## tetragonal WSi2, (001) surface, thickness t = 11.7 Å
DFT-PBEsol results
surface energy σ: 2.8 J/m²

## ScInN2 [R-3m], (10-10) surface, 3.8 Å film
DFT (LDA) results
remark: doubtful: it includes the strain energy of another functional's geometry
surface energy σ: 2.0 J/m²

## NiCoB2 [P2_1/m], (001) surface, thickness t = 5.3 Å
DFT-r2SCAN results
surface energy σ: 2.4 J/m²

## GeSiN2O [P2_1], (001) surface, thickness t = 14.4 Å
PET-OMAD-S (machine-learned potential) results
surface energy σ: 1.6 J/m²

## Ti2PtPdSi2 [Pmn2_1], (100) surface, thickness t = 5.7 Å
DFT-PBEsol results
remark: doubtful: it includes the strain energy of another functional's geometry
surface energy σ: 2.6 J/m²

## CoAgCu2Al6 [P3m1], (11-20) surface, thickness t = 4.1 Å
PET-OMat-S (machine-learned potential) results
surface energy σ: 1.1 J/m²

## MgGeO3 [C2/m], (100) surface, 21.3 Å film
MACE-MPA-0+D3(BJ) (machine-learned potential) results
surface energy σ: 1.1 J/m²

## 6H-ZnS [P63mc], (10-10) surface, 7.6 Å film
PET-OMat-S (machine-learned potential) results
surface energy σ: 0.7 J/m²

## SbPO4 [P2_1/m], (010) surface, thickness t = 7.3 Å
DFT-r2SCAN results
remark: doubtful: it includes the strain energy of another functional's geometry
surface energy σ: 0.1 J/m²

## GaAlN2 [P3m1], (11-20) surface, thickness t = 4.8 Å
PET-OMat-S+D3(BJ) (machine-learned potential) results
surface energy σ: 2.4 J/m²

## awaruite (Ni3Fe), (111) surface, thickness t = 8.1 Å
DFT-r2SCAN results
remark: doubtful: it includes the strain energy of another functional's geometry
surface energy σ: 2.2 J/m²

## La2O2Se [P-3m1], (11-20) surface, thickness t = 6.1 Å
SevenNet-0+D3(BJ) (machine-learned potential) results
surface energy σ: 1.0 J/m²

## lautite (CuAsS) [Pnma], (100) surface, thickness t = 22.5 Å
DFT-PBEsol results
surface energy σ: 0.5 J/m²

## In2AsSb [P3m1], (11-20) surface, thickness t = 6.8 Å
SevenNet-l3i5 (machine-learned potential) results
surface energy σ: 0.3 J/m²

## AgLiCl2 [R-3m], (10-10) surface, thickness t = 5.4 Å
DFT-PBE results
remark: doubtful: it includes the strain energy of another functional's geometry
surface energy σ: 0.1 J/m²

## chalcopyrite AgGaS2 [I-42d], (110) surface, thickness t = 6.0 Å
DFT-PBEsol results
surface energy σ: 0.4 J/m²